Simulation summary

CoPbRh₂ (I4/mmm, #139)
functional: DFT-r2SCAN
remark: doubtful: it relaxed to a cell whose proportions differ from the given one's by over 8%
elastic stiffness constant C12: 122.1 GPa
elastic stiffness constant C13: 174.1 GPa
elastic stiffness constant C33: 205.3 GPa
elastic stiffness constant C44: 79.05 GPa
largest atomic spin magnetic moment: 2.114 μB
Poisson's ratio (Hill): 0.383

AlFeRu₂ (Fm3̄m, #225)
functional: DFT-PBEsol
remark: not the ground state
elastic stiffness constant C12: 180.1 GPa
elastic stiffness constant C44: 158.5 GPa
largest atomic spin magnetic moment: 2.603 μB
MCA energy (positive for easy-axis anisotropy): 0.000 meV/atom
MAE density (easy axis if positive): 0.000 MJ/m³
orbital moment of the most magnetic element: 0.076 μB

Fe₂NiPt (P4/mmm, #123)
functional: DFT-r2SCAN
elastic stiffness constant C12: 176.6 GPa
elastic stiffness constant C13: 157.2 GPa
elastic stiffness constant C33: 314.1 GPa
elastic stiffness constant C44: 109.3 GPa
largest atomic spin magnetic moment: 3.084 μB
Poisson's ratio (Hill): 0.319

Fe₃V (Pm3̄m, #221)
functional: DFT (LDA)
elastic stiffness constant C12: 252.1 GPa
elastic stiffness constant C44: 201.6 GPa
largest atomic spin magnetic moment: 0.871 μB
Poisson's ratio (Hill): 0.304
longitudinal wave velocity of the polycrystalline aggregate: 7.438 km/s
transverse elastic wave velocity in the polycrystal: 3.945 km/s